DFT results

Task: estimate the HSE06 hybrid DFT result for a lanthanum substitutional on hafnium (La_Hf) in hafnium oxide (space group #29) (remark: the host may rearrange around La_Hf(+2); another spin is within 0.1 eV).
Answer: net spin magnetic moment ms at defect charge +2 3 μ_B